First-principles data

At the r2SCAN level, a neutral hafnium monovacancy (VHf) in HfTi3CrC5 (space group No. 160) (pure-element reservoirs, 40-atom supercell) (remark: doubtful: the cells may be in different spin or electronic states, so their differences needn't come from the stated change) shows a defect formation enthalpy ΔHf of 7.2 eV.

According to PBEsol, a neutral F vacancy in GaF3 (space group R-3c) (32-atom cell, F-rich) has a defect formation enthalpy ΔHf of 5.4 eV.

At the HSE06 level, a neutral argon interstitial (Ar_i) in Cs2TaOCl5 (space group No. 107) (pure-element reservoirs, 36-atom supercell) (remark: doubtful: it includes the strain energy of another functional's geometry) shows a defect formation enthalpy ΔHf of 0.9 eV.

According to r2SCAN+D3(BJ), a neutral titanium monovacancy (VTi) in ordered Zr0.75Ti0.25As (space group No. 156) (pure-element reservoirs, 32-atom supercell) (remark: doubtful) has a defect formation enthalpy ΔHf of 2.6 eV.

According to r2SCAN, a neutral Ar interstitial in AuAsTe (space group P-1) (30-atom cell, from the pure elements) (remark: doubtful: it includes the strain energy of another functional's geometry) has a defect formation enthalpy ΔHf of 3.2 eV.

At the r2SCAN level, a neutral gold monovacancy (VAu) (site 1 of 4) in MgAu8Ga2 (space group No. 2) (pure-element reservoirs, 33-atom supercell) shows a defect formation enthalpy ΔHf of 0.2 eV.

According to HSE06, a neutral iodine monovacancy (VI) (site 2 of 3) in CsBe2I5 (space group No. 5) (pure-element reservoirs, 32-atom supercell) (remark: doubtful: it includes the strain energy of another functional's geometry) has a defect formation enthalpy ΔHf of 3.3 eV.

At the PBEsol level, a neutral oxygen monovacancy (VO) (site 5 of 10) in HfWO5 (space group No. 6) (pure-element reservoirs, 28-atom supercell) shows a defect formation enthalpy ΔHf of 4.0 eV.